Computed values

* copper in place of an zirconium atom in amorphous Zr$_{41}$Si$_{11}$N$_{48}$, mean over sites: RPBE on r2SCAN geometries (remark: not checked against measurements; a learned potential made the glass; some hops differ from the host atom's; some hops don't start from their lowest state; sites were chosen for an easy hop of the host's atom) binding energy to a neighbouring Zr vacancy (positive if they attract) -0.85 eV